According to r2SCAN, C on O's site next to interstitial Li in α-quartz SiO2 (P3221) (net spin 1 μB at charge +2 and 2 μB at charge +1, in a metastable form at charge +1) (remark: one charge is never the lowest (negative U); the pair isn't bound at some charges; one vibration describes it poorly; from an extrapolated curve; such barriers missed their lab check, and real ones can be far lower) has a classical capture barrier from the configuration-coordinate curves (electron capture at charge +2) of 0.06 eV, a Marcus capture barrier (electron capture at charge +2) of 0.14 eV and a Marcus capture barrier (hole capture at charge +1) of 0.01 eV.
At the TASK on r2SCAN geometries level, selenium-doped Si3Ge (P-4m2) containing 7.5×10²⁰ cm⁻³ of substitutional Se_Ge (6.25% of that sublattice) (ordered alloy, periodically repeated neutral dopants, lattice constants fixed at the undoped r2SCAN values, no SOC) (remark: not checked against measurements; its carriers are neither clearly free nor bound; the conduction band edge is ill-defined) shows a shift on doping of the lowest level into which the conduction band edge splits of -0.407 eV, a spectral weight of the lowest level into which the conduction band edge splits of 73 %, a shift on doping of the second-lowest level into which the conduction band edge splits of 0.280 eV and a spectral weight of the second-lowest level into which the conduction band edge splits of 19 %.
According to r2SCAN, a dangling bond on an As atom bonded to two Ga and one Al, close to the interface of As-terminated GaAs(001) with Al2O3 (1.0 Å into the GaAs from interface 2, the lower As-terminated (001) face of GaAs against Al2O3, total charge -1, reaction: As-H + H in a bond of the channel → bare As + H2) (remark: one path at one site in one model; the bonds that change differ from those named; not checked against measurements) has a reaction energy (final less initial state) of -0.09 eV.
According to r2SCAN, a Zn atom (bonded to 5 O; to 4 O without the defect; 3.26 Å from the defect) at an O vacancy holding two H (charge +2; as one H on metal and a hydroxyl; the missing O was bonded to 2 Ga and 1 Zn; nearest metals Ga at 1.5 Å, Zn at 2.4 Å, Ga at 2.5 Å, Zn at 3.1 Å and Zn at 3.3 Å) in gallium zinc oxide (amorphous, 1 Ga per 1 Zn) (remark: such values missed their lab check; a learned potential made the glass) has a quadrupole coupling C_Q of ⁶⁷Zn of -10.7 MHz and a field-gradient asymmetry η of 0.56.
At the HSE06 level, Hf on Al's site next to Y on Al's site in alpha-Al2O3 (R-3c) (charge 0, spin 1/2, about C3 symmetry, nucleus: Hf with 6 O at 2.04 to 2.14 Å, part of the defect and with the most spin) (remark: hardly checked against measurements for such a metal; the orbital term is left out, and may be large; the isotropic part lacks core polarization) shows a principal ¹⁷⁷Hf hyperfine value (smallest in size) of 25.0 MHz, a principal ¹⁷⁷Hf hyperfine value (middle in size) of 25.0 MHz and a principal ¹⁷⁷Hf hyperfine value (largest in size) of 49.6 MHz.
According to LAK on r2SCAN geometries, an O atom (bonded to 1 In and 2 Ga; 3.03 Å from the defect) at interstitial H (charge -1; as H on metal; nearest metals Ga at 1.8 Å, In at 2.0 Å, In at 2.7 Å, Ga at 3.2 Å and In at 3.4 Å) in indium gallium oxide (amorphous, 1 In per 2 Ga) (remark: such values missed their lab check; a learned potential made the glass; usually not the lowest form at this charge) has a quadrupole coupling C_Q of ¹⁷O of 4.39 MHz.
At the HSE06 on r2SCAN geometries level, an O atom (bonded to 3 In and 1 Zn; 3.30 Å from the defect) at interstitial H (charge -1; as a hydroxyl; nearest metals In at 2.7 Å, In at 2.7 Å, In at 2.7 Å, In at 2.8 Å and Ga at 3.1 Å) in amorphous In-Ga-Zn oxide (In:Ga:Zn = 3:1:1) (remark: such values missed their lab check; a learned potential made the glass; metals trap two of the electrons, and in HSE06 such forms are almost never as stable as charge +1; includes a lasting rearrangement of the glass) shows a quadrupole coupling C_Q of ¹⁷O of -1.63 MHz.
According to r2SCAN, C on O's site next to Si on Ga's site in beta-Ga2O3 (C2/m) (charge -1, at a 4-fold site of O and a 4-fold site of Ga, Cs symmetry, atom: the defect's Si, with 3 O and 1 C as neighbours) has a single-atom (Einstein) wavenumber (stiffest axis, with all other atoms held) of 611 cm-1, a single-atom (Einstein) wavenumber (middle axis, with all other atoms held) of 584 cm-1 and a single-atom (Einstein) wavenumber (softest axis, with all other atoms held) of 543 cm-1.
According to ωB97M-V//r2SCAN+rVV10, the ligand transfer F* + TiCl4 → Cl* + TiFCl3, which hands Cl to a top Y atom (originally bonded to 3 O and 3 F) on Y2O3(111) (bixbyite, Ia-3, fluorinated surface, 3.1 F/nm²) (1.94 nm² surface cell) (remark: not checked against measurements; the ligand ends on another atom) has a reaction energy (from the separated reactants to the separated products) of -0.68 eV.
At the PBEsol ΔSCF on r2SCAN+rVV10 geometries level, a surface Cu atom (bonded to 8 Cu, and to 2 C of the adsorbate; 0.2 Å above the adsorbate-free surface's top heavy atom) beside intact adsorbed hexafluoroacetylacetone (enol) on bare Cu(100) (coverage 0.99 per nm²) (remark: its lab check passed, but had no case like this) shows a core-level Cu 2p3/2 binding energy (from the Fermi level, calibrated to one measured line) of 932.70 eV and a core-level Cu 2p3/2 binding-energy shift (relative to the substrate's own line) of -0.11 eV.
According to collision-limit rate theory on r2SCAN-D4//ωB97X-D3(BJ), the metathesis reaction ZrCl4 + In(CH3)3 → Zr(CH3)Cl3 + In(CH3)2Cl in the gas phase (remark: not checked against measurements; no saddle was found, and the real rate may be far lower) has a log10 of an upper bound on the rate constant in cm³ molecule⁻¹ s⁻¹ (100 °C, high-pressure limit) of -12.1, a log10 of an upper bound on the rate constant in cm³ molecule⁻¹ s⁻¹ (200 °C, high-pressure limit) of -11.4, a log10 of an upper bound on the rate constant in cm³ molecule⁻¹ s⁻¹ (300 °C, high-pressure limit) of -10.9 and a log10 of an upper bound on the rate constant in cm³ molecule⁻¹ s⁻¹ (400 °C, high-pressure limit) of -10.6.
At the r2SCAN level, Al at a Hf site in the (011) twin boundary of the monoclinic HfO2 polymorph (Hf-site substitutional, d = 3.0 Å from the boundary plane, q = -1, 1 solute per 1.13 nm² of boundary area) (remark: not checked against measurements; no finite-size charge correction; the two grains differ in potential) shows a segregation energy from a substitutional site in bulk HfO2 (negative if bound) of -0.83 eV.
According to HISS, O vacancy close to the Si(001)/Si4O5N2 interface (4.7 Å into the amorphous Si4O5N2 from interface 1, total charge 0, reaction: among the atoms of Si-Si + HF, a step that breaks F-H and forms Si-H and Si-F) (remark: one path at one site in one model; a more direct path may be much lower; the start is hardly a minimum; the reactants have a lower arrangement; not checked against measurements) has a forward barrier of 0.02 eV.
At the HSE06 level, a titanium vacancy defect (Vac_Ti) in anatase (TiO2) (μ_tot(q = -1) = 1 μB, μ_tot(q = -2) = 0 μB, q = -2 in a metastable atomic configuration) (remark: one charge is never the lowest (negative U); the host also self-traps holes; such barriers missed their lab check, and real ones can be far lower) shows a Marcus capture barrier (hole capture at charge -2) of 0.11 eV.
At the DD-PBE0 on HSE06 geometries level, S on Ge's site next to interstitial O in diamond-cubic Ge (Fd-3m) (at the measured lattice, charge +1, spin 1/2, about C1 symmetry, nucleus: Ge with 4 Ge at 2.44 to 2.45 Å, 6.08 Å from the atom with the most spin) (remark: the isotropic part lacks core polarization) shows an isotropic ⁷³Ge hyperfine coupling a of -18.9 MHz and an axial ⁷³Ge hyperfine coupling b (A∥ = a + 2b) of -0.93 MHz.
According to r2SCAN on r2SCAN+rVV10 geometries, a free-standing (101) film of 6 cation layers cut from tetragonal (P42/nmc) ZrO2 (indexed on a 3.6 × 3.6 × 5.2 Å cell, with 2 H2O taken up on each face, doped with 2 Al for Zr and 1 O vacancy per 45 Å² cell, dopants in the outermost cation layer) (remark: not checked against measurements; includes a lasting rearrangement of the host) has a solution energy (taking up corundum and giving off monoclinic ZrO2) of 0.272 eV per Al.
According to r2SCAN, an O atom (bonded to 2 Ga and 1 Zn; to 1 In, 1 Ga and 1 Zn without the defect; 2.47 Å from the defect) at an O vacancy with one H 3.0 Å away (charge -1; as H on metal; the missing O was bonded to 1 In, 1 Ga and 1 Zn; the metals nearest to the vacant site are Zn at 1.6 Å, In at 2.0 Å, Ga at 2.5 Å, Zn at 3.1 Å and Zn at 3.5 Å) in amorphous InGaZnO4 (cooled at 270 K/ps) (remark: such values missed their lab check; a learned potential made the glass; it may ionize in a larger cell; metals trap two of the electrons, and in HSE06 such forms are almost never as stable as charge +1; includes a lasting rearrangement of the glass) has a quadrupole coupling C_Q of ¹⁷O of 5.18 MHz and a field-gradient asymmetry η of 0.45.
According to LDA, cubic rocksalt (B1) AlN with magnesium and molybdenum substituting 6.25% and 2.08% of the cations, respectively (fully relaxed Al44Mg3MoN48 supercell, one special quasi-random structure) (remark: the same calculation in r2SCAN+rVV10 missed its lab check) has an energy relative to the wurtzite phase of 141.7 meV per formula unit.
According to r2SCAN ΔSCF on r2SCAN+rVV10 geometries, a B atom (in BCl2; bonded to 2 Cl, and to N and Ti of the surface) of the adsorbed product of the step BCl3 → BCl2* + Cl* on bare TiN(100) surface (areal coverage of 0.86 per square nanometer) (remark: not checked against measurements; the product may have lower forms) has a core-level B 1s binding-energy shift (relative to B bonded to 3 Cl in gaseous BCl3, after adding the adsorbate-free surface's work function) of -6.82 eV, an initial-state part of the B 1s shift (relative to B bonded to 3 Cl in gaseous BCl3, after adding the adsorbate-free surface's work function) of -3.35 eV and a final-state (screening) part of the B 1s shift (relative to B bonded to 3 Cl in gaseous BCl3, after adding the adsorbate-free surface's work function) of -3.47 eV.
At the PBEsol level, a single Co adatom on Al(111) with Pt in a quarter of its top layer (remark: not checked against measurements; a lower route may have been missed; a lower site may have been missed; the adatom is metastable, as it's lower once it enters or rearranges the surface; it may sink or react before it hops; functionals disagree on its spin; the added element's arrangement is assumed) shows a barrier for exchange with a surface atom of 0.079 eV.
According to r2SCAN on r2SCAN+rVV10 geometries, a c-ZrO2 (100) slab in vacuum (Fm-3m, 6 cation layers) (1 H2O adsorbed on each surface per 26 Å² cell) (remark: the same calculation in r2SCAN+rVV10 missed its lab check; the film left that phase as it relaxed, and what it became depends on the search; the bare film was held to its symmetry) has an energy change from the bare film (per H2O taken up, negative if favorable) of -3.903 eV.
According to ωB97M-V//ωB97X-D3(BJ), the gas-phase dipolar dissociation e⁻ + Cr(C2H4)(CO)5 → Cr(CO)5⁻ + C2H4⁺ + e⁻ (remark: not checked against measurements) has a thermochemical threshold energy at 0 K of 9.46 eV.
At the HSE06 on r2SCAN geometries level, interstitial O at the core of the 90° Shockley partial dislocation with C core atoms in SiC (F-43m) (Burgers vector 1/6⟨112⟩, line along ⟨110⟩, glide plane (111), core structure: glide set, with the double-period reconstruction, one defect per 12.3 Å of line) (remark: the same calculation in r2SCAN missed its lab check in Si; the core shifts or is rebuilt, so it depends on the defects' spacing) shows a binding energy to the dislocation (positive if they attract, Fermi level 0.55 eV above the valence band) of 5.75 eV and a binding energy to the dislocation (positive if they attract, Fermi level 2.23 eV above the valence band) of 3.08 eV.
According to LAK on r2SCAN geometries, AlAs (F-43m) with C on 1.56% of the As sites (3.4×10²⁰ cm⁻³) (periodic array of neutral dopants, at the undoped r2SCAN lattice, no spin-orbit coupling) (remark: not checked against measurements) has a shift of the valence band edge on doping (aligned at the host's cores) of 0.037 eV, a spectral weight kept by the valence band edge of 99 %, a share of the valence band edge on C of 1.0 %, a shift of the conduction band edge on doping (aligned at the host's cores) of 0.021 eV, a spectral weight kept by the conduction band edge of 99 % and a share of the conduction band edge on C of 0.4 %.
According to LAK with a full core hole on r2SCAN geometries, an O atom (neighbours Ga at 1.83 Å (which has 4 O), Ga at 1.87 Å (4 O), Ga at 1.99 Å (5 O)) in gallium zinc oxide (amorphous, 5 Ga per 1 Zn) (quenched, defect-free, sample ID 4, 1 eV broadening applied, energy calibrant: measured ZnO peak) (remark: not checked against measurements; a learned potential made the glass) has a peak cross-section of the O K-edge absorption (1st of 5 peaks) of 1.01 Mb, a peak cross-section of the O K-edge absorption (2nd of 5 peaks) of 0.99 Mb, a peak cross-section of the O K-edge absorption (3rd of 5 peaks) of 0.68 Mb, a peak cross-section of the O K-edge absorption (4th of 5 peaks) of 0.71 Mb and a peak cross-section of the O K-edge absorption (5th of 5 peaks) of 0.44 Mb.
At the HISS level, a cadmium substitutional (Cd_C) in cubic diamond (C) (total magnetization (μB): 3 for q = +1, 2 for q = 0) (remark: such values missed their lab check) shows an emission width at 0 K (electron capture at charge +1) of 0.21 eV and an emission width at 0 K (hole capture at charge 0) of 0.21 eV.
According to r2SCAN+rVV10, a ferroelectric o-phase (Pca21) HfO2 (001) layer between two grounded Zr-terminated ZrB2 (0001) contacts (8-cation-layer film, ZrB2 (AlB2 structure) strained to the film lattice, abrupt monodomain model, polarization referenced to the cubic fluorite phase and pointing from the first layer to the last) (remark: not checked against measurements) has an out-of-plane polar cation-anion offset in cation plane 2 of 0.25 Å, an out-of-plane polar cation-anion offset in cation plane 3 of 0.26 Å, an out-of-plane polar cation-anion offset in cation plane 4 of 0.27 Å, an out-of-plane polar cation-anion offset in cation plane 5 of 0.27 Å, an out-of-plane polar cation-anion offset in cation plane 6 of 0.26 Å and an out-of-plane polar cation-anion offset in cation plane 7 of 0.18 Å.
At the r2SCAN+rVV10 level, the etch step H(g) → H (on the site's own Si), with the surface's N-Si parted (the first reaction of H• near the Si-N back bond (to *NH) of (*N)2(*NH)SiF) on β-Si3N4(0001) with 6.0 F and 6.0 NH per nm² (1.50 nm² cell) shows a length of the new Si-H bond in the product of 1.48 Å.
At the HSE06 + transition-state theory with r2SCAN prefactors level, interstitial H in amorphous In-W oxide (In:W = 14:1) (156-atom sample no. 6) (remark: a learned potential made the glass; the activation energy is too high, to judge by measurements on In-Ga-Zn oxides) shows an activation energy of the defect's diffusivity (charge +1, 100 to 400 °C) of 1.43 eV and a log10 of the diffusivity's Arrhenius prefactor in cm²/s (charge +1, 100 to 400 °C) of -1.6.
According to PBEsol, wurtzite-type ZnO with lithium substituted on 16.7% and gallium on 16.7% of the cation sites (unstressed, one Zn32Li8Ga8O48 SQS, uniform polarity inversion across the flat-layer hexagonal state) (remark: the same calculation in r2SCAN+rVV10 missed its lab check; real films switch at far lower fields) has an intrinsic coercive field from the path's steepest slope (forward) of 14.5 MV/cm and an intrinsic coercive field from the path's steepest slope (backward) of 14.9 MV/cm.
At the rev-vdW-DF2 level, the reaction Hf(cyclo[CCHCHCHCH])Cl* → HfCl* + cyclo[CCHCHCHCH]* on Hf/N-terminated HfN(100) (remark: this method puts whole depositions too far uphill) shows a reaction energy (each species adsorbed separately) of 1.88 eV.
According to r2SCAN+rVV10, the etch step (*Si)3SiBr + NH3(g) → (*Si)3Si(NH2) + HBr(g) (NH3 replacing Br) on Br-covered Si(111) with one adatom bound to each topmost Si (1.15 nm² surface cell) has a zero-point correction to the activation barrier (from the adsorbed state) of 0.12 eV, a zero-point correction to the transition-state energy (relative to the separated reactants) of 0.14 eV, a zero-point correction to the adsorption energy before reaction of 0.03 eV and a zero-point correction to the reaction energy (from the separated reactants to the separated products) of -0.10 eV.